Computed values

MgHg6Se6Te (space group R3m) / PBEsol / bulk modulus K 49 GPa